DFT-r2SCAN gives a Ga atom (neighbours O at 1.82, 1.86, 1.86 and 1.87 Å; nearest metal Ga at 3.11 Å; 4.95 Å from the defect) at an O vacancy holding one H (charge 0; as H on metal; the missing O was bonded to 3 Ga; nearest metals Ga at 1.1 Å, Ga at 1.8 Å, Ga at 3.0 Å, Ga at 3.5 Å and Ga at 3.7 Å) in amorphous Ga2O3 (remark: a learned potential made the glass; this form is never the stable one in HSE06) a net s spin on the atom (in its PAW sphere) of 0.001 electrons, a net p spin on the atom (in its PAW sphere) of 0.001 electrons and a net d spin on the atom (in its PAW sphere) of 0.000 electrons.

LAK on r2SCAN geometries gives an O atom (bonded to 3 In and 1 Zn at 1.94 to 2.27 Å) in a-InGaZnO4 at a low density of 5.53 g/cm³ (defect-free, melt-quenched sample 8) (remark: such values missed their lab check; a learned potential made the glass) a quadrupole coupling C_Q of ¹⁷O of 2.97 MHz.

r2SCAN+rVV10 gives the band of the in-plane vibration of H bonded to three Co (the 2nd highest in wavenumber of 4 such; 19 modes per cell) on Co(0001), with a full layer of H in fcc hollows (0.8 nm² cell) (remark: such values missed their lab check in r2SCAN+rVV10) a harmonic wavenumber of the band's lowest mode of 1003 cm-1 and a harmonic wavenumber of the band's highest mode of 1098 cm-1.

PBEsol on HSE06 geometries predicts that the C_{i} defect in GaAs (charge 0, spin 1, about Cs symmetry, nucleus: As with 1 C at 1.84 Å and 2 Ga at 2.41 Å, 1.84 Å from the atom with the most spin) (remark: the isotropic part lacks core polarization; in a test radical the isotropic part was over 25% off the all-electron value) has an isotropic ⁷⁵As hyperfine coupling a of 1.45 MHz and an axial ⁷⁵As hyperfine coupling b (A∥ = a + 2b) of 91.1 MHz.

RPBE//rev-vdW-DF2 predicts that atomic nitrogen adsorbed as a layer on Si-terminated tetragonal WSi2(112) (A = 1.24 nm²) (remark: not checked against measurements; the surface itself rearranges) has a mean formation energy per adsorbate (4.8 per nm², against N2(g)) of -0.49 eV, a mean formation energy per adsorbate (7.2 per nm², against N2(g)) of -0.42 eV and a mean formation energy per adsorbate (9.6 per nm², against N2(g)) of -0.32 eV.

DFT-HSE06 gives Cl on O's site in monoclinic ZrO2 (space group P21/c) (charge 0, spin 1/2, on the O site with 3 Zr at a mean 2.09 Å, about C1 symmetry, nucleus: Zr with 7 O at 2.03 to 2.32 Å, 4.02 Å from the atom with the most spin) (remark: hardly checked against measurements for such a metal; much of the isotropic part may be the PAW potential's error; the isotropic part is numerically unsure by about 3 MHz; the orbital term is left out, and may be large; the isotropic part lacks core polarization) an isotropic ⁹¹Zr hyperfine coupling a of 3.89 MHz.

TASK predicts that a Ga DB backed by three As atoms near the In0.5Ga0.5As(110)/Al2O3 interface (depth 1.1 Å in In0.5Ga0.5As from interface 1, upper In0.5Ga0.5As(110)/Al2O3 interface) (remark: one site in one model; one charge is only metastable; the same calculation in HSE06 failed its lab check on Si and SiC) has a transition level above valence band of In0.5Ga0.5As (+1/0) of 0.91 eV.

LAK on r2SCAN geometries predicts that an H atom (neighbours In at 1.89 Å (which has 5 O), Zn at 2.01 Å (4 O), In at 2.04 Å (5 O); nearest O at 2.52 and 2.55 Å) at interstitial H (charge -1; as H on metal; nearest metals In at 1.9 Å, Zn at 2.0 Å, In at 2.0 Å, Ga at 3.2 Å and In at 3.5 Å) in a-InGaZnO (In:Ga:Zn = 4:1:1) (remark: such values missed their lab check, which had only other elements; a learned potential made the glass; usually not the lowest form at this charge) has a quadrupole coupling C_Q of ²H of 0.029 MHz and a field-gradient asymmetry η of 0.82.

DFT-r2SCAN predicts that nitrogen substituting for oxygen in amorphous indium gallium zinc oxide (In:Ga:Zn = 2:1:3) (charge -1, as a nitride ion, with N bonded to In at 2.12 Å, In at 2.16 Å, In at 2.16 Å, In at 2.22 Å) (remark: a learned potential made the glass) has a highest harmonic wavenumber of the defect's atoms, with the host held of 589 cm-1 and a Bader charge of that N of -1.52 e.

ωB97M-V//ωB97X-D3(BJ) gives the gas-phase dissociative electron attachment e⁻ + MoF5(SH) → MoF5 + SH⁻ (remark: not checked against measurements; far from the other functionals) a thermochemical threshold energy at 0 K of -1.24 eV.

DFT-HSE06 gives the Zn_{Si} defect in sinoite (Si2N2O) (most stable geometry for each charge state) (remark: the supercell may bias an open shell's anisotropy; not checked against measurements) a change in formation energy at a hydrostatic volume change of -1.5% (charge -1, Fermi level at the valence band top) of 148 meV, a change in formation energy at a hydrostatic volume change of +1.5% (charge -1, Fermi level at the valence band top) of -160 meV, a change in formation energy at -2% biaxial strain in the (001) plane (charge -1, Fermi level at the valence band top) of 286 meV, a change in formation energy at +2% biaxial strain in the (001) plane (charge -1, Fermi level at the valence band top) of -405 meV, a change in formation energy at -1% strain under uniaxial stress along [100] (charge -1, Fermi level at the valence band top) of 95 meV and a change in formation energy at +1% strain under uniaxial stress along [100] (charge -1, Fermi level at the valence band top) of -111 meV.

LDA + Landauer transport gives Co substituting for Al at the Σ3 (111)[1-10] symmetric tilt grain boundary in CsCl-type NiAl (with 1.76 solute atoms per square nanometre) (remark: the same calculation in r2SCAN missed its lab check on pure metals' clean boundaries; what a magnetic solute adds depends strongly on the functional; may not be converged) a specific resistance of one spin channel alone (spin up) of 1.82 fΩ m² and a specific resistance of one spin channel alone (spin down) of 2.39 fΩ m².